First-principles data

According to PBEsol rigid separation, TiN on 2.57 nm HfO2 and 0.4 nm SiO2, cap plane with 2 Al and 1 Zr, oxygen plane with 3 vacant, contact plane with 4 vacant has a work of separation W_sep of 7.73 J m⁻².